First-principles data

NbTa4Hf3C8 in P2/m | BEEF-vdW | density of electronic states g(E) within roughly 0.4 eV on either side of the Fermi level 0.280 states/eV per atom
RuNb2B2 in P4/mnc, Ga dopant on a B site, 1 in every 16 substituted | r2SCAN+SOC | density of electronic states g(E) within roughly 0.4 eV on either side of the Fermi level 0.525 states/eV per atom
AlZr3C2 MAX phase in P6_3/mmc, In dopant on a Zr site (6-fold site), 1 in every 18 substituted | GGA-PBEsol | density of electronic states g(E) within roughly 0.4 eV on either side of the Fermi level 0.325 states/eV per atom
In2Ir3Zr2 in Cm | r²SCAN | density of electronic states g(E) within roughly 0.4 eV on either side of the Fermi level 0.525 states/eV per atom
Sc3Rh4Zn in R-3m | r²SCAN (remark: doubtful: the k-mesh, or the interpolation on it, may be too coarse) | density of electronic states g(E) within roughly 0.4 eV on either side of the Fermi level 0.305 states/eV per atom
SnIr2La5 in Fmmm, neutral La monovacancy (3-fold site), simulation box of 32 atoms | r2SCAN+SOC | density of electronic states g(E) within roughly 0.4 eV on either side of the Fermi level 0.857 states/eV per atom
Zn10AuPt4 in C2/m, neutral Au-on-Pt antisite (site 2 of 2), simulation box of 45 atoms | HSE | density of electronic states g(E) within roughly 0.4 eV on either side of the Fermi level 0.280 states/eV per atom
Nb4Ta3Zr in P4/mmm, Na dopant on a Zr site, 1 in every 4 substituted | r2SCAN+SOC | density of electronic states g(E) within roughly 0.4 eV on either side of the Fermi level 1.332 states/eV per atom
6H-BaRuO3 in P63/mmc, La substituting for Ba (site 1 of 2), 1 in 6 | GGA-PBEsol | density of electronic states g(E) within roughly 0.4 eV on either side of the Fermi level 0.626 states/eV per atom
Ta2AgCuAl2 in Pm, W substituting for Ta (next to 2 Ag, 7 Al, 3 Cu and 4 Ta), 1 in 12 | r2SCAN+D3(BJ)-ATM (remark: doubtful: the average over energy may be far from the value at the Fermi level itself, and can even change the other way) | density of electronic states g(E) within roughly 0.4 eV on either side of the Fermi level 0.512 states/eV per atom
Sn2Pt4YCa in P-6m2 | HSE | density of electronic states g(E) within roughly 0.4 eV on either side of the Fermi level 0.418 states/eV per atom
Al4Ti7NaN4 in P-3m1, mid pair | r²SCAN | density of electronic states g(E) within roughly 0.4 eV on either side of the Fermi level 0.414 states/eV per atom | defect pairing energy (negative when pairing is favourable) 0.426 eV
CuNiSr2Sb2 in P-6m2, Al dopant on a Ni site, 1 in every 4 substituted | optPBE-vdW (remark: doubtful) | density of electronic states g(E) within roughly 0.4 eV on either side of the Fermi level 0.342 states/eV per atom
Ta2Co5NiAl4 in I4/mmm | r²SCAN | density of electronic states g(E) within roughly 0.4 eV on either side of the Fermi level 0.529 states/eV per atom | energy of mixing ΔE_mix (reference states: TaCo3Al2 and TaNi3Al2, both in space group P4/mmm) 2.750 meV atom⁻¹
A15 AlV3 | SCAN+rVV10 | density of electronic states g(E) within roughly 0.4 eV on either side of the Fermi level 1.181 states/eV per atom | spin polarization ratio near the Fermi energy -13.58 % | maximum local spin moment 0.514 μ_B
B2 AlRu in Pm-3m, Bi dopant on a Ru site, 1 in every 16 substituted | r2SCAN+rVV10 | density of electronic states g(E) within roughly 0.4 eV on either side of the Fermi level 0.557 states/eV per atom